We ran PBEsol on the (001) rutile hafnium oxide surface (thickness t = 8.0 Å) and found that its ionization energy is 5.25 eV.